First-principles data

* CdAl2S4 (space group Imma, #74): DFT (r2SCAN) shear elastic modulus 10 GPa, Young's modulus 29 GPa
* ordered PtSe1.5S0.5 (space group P-3m1, #164): r²SCAN+rVV10 shear elastic modulus 31 GPa, Young's modulus 75 GPa
* LiC5 (space group C2/m, #12): DFT (r2SCAN) shear elastic modulus 122 GPa, Young's modulus 292 GPa
* Rh6VO4(PO4)5 (space group C2, #5): DFT (r2SCAN) shear elastic modulus 68 GPa, Young's modulus 172 GPa
* Ba3Sc2IrO9 (space group Immm, #71): DFT (r2SCAN) shear elastic modulus 88 GPa, Young's modulus 218 GPa
* TlPbF3 (space group Pm-3m, #221): r²SCAN+rVV10 shear elastic modulus 14 GPa, Young's modulus 38 GPa
* PdAlO2 (space group R-3m, #166): DFT (r2SCAN) shear elastic modulus 103 GPa, Young's modulus 265 GPa
* Y3CO (space group C2/m): DFT (r2SCAN) shear elastic modulus 66 GPa, Young's modulus 161 GPa